Crystal; Case; Theory; Remark; ⁶⁷Zn quadrupolar coupling constant CQ [MHz]; ηQ; Integrated spin magnetization in the atom's Voronoi volume [electrons]; Spin-up minus spin-down s occupation in the atom's PAW sphere [electrons]; Np↑ − Np↓ in the atom's PAW sphere [electrons]; d-orbital spin population in the atom's PAW sphere [electrons]
ZnO (zinc oxide); N_i, charge +2, spin 1/2, about Cs symmetry, nucleus: Zn with 3 O at 1.92 to 1.93 Å, 2.92 Å from the atom with the most spin, mean of 2 alike; HSE06; this charge is never the stable one; 42.4; 0.12; 0.005; 0.001; 0.002; 0.001